{"compound": "tetragonal Ba4LiZn", "space_group": "P4/mmm", "method": "hybrid DFT (HSE06)", "density of states within about 0.2 eV of the Fermi energy [states/eV per atom]": 0.973, "Hill-averaged shear modulus GH [GPa]": 6.08, "isotropic Young's modulus in the Voigt–Reuss–Hill (VRH) scheme [GPa]": 15.37, "C11 [GPa]": 24.12, "C12 [GPa]": 4.93, "C13 [GPa]": 5.90}
{"compound": "Lu3As2S", "space_group": "P-3m1", "method": "DFT-PBEsol", "ρλ figure of merit for basal-plane transport [10⁻¹⁶ Ω m²]": 19.00, "ρ × λ parallel to the c axis [10⁻¹⁶ Ω m²]": 24.64, "Poisson's ratio (Voigt–Reuss–Hill average)": 0.220, "aggregate compressional wave velocity VP [km/s]": 4.351, "polycrystalline transverse sound velocity [km/s]": 2.608, "Debye temperature (elastic) [K]": 311.4}
{"compound": "orthorhombic RuIr5", "space_group": "Cmmm", "system": "+1% biaxial strain in the (001) plane", "method": "DFT (LDA)", "density of states within about 0.2 eV of the Fermi energy [states/eV per atom]": 0.895}
{"compound": "hexagonal TiCuIn", "space_group": "P63/mmc", "method": "MACE-MPA-0 (machine-learned potential)", "lowest optical phonon frequency at Γ (imaginary shown as negative) [cm⁻¹]": 64.03}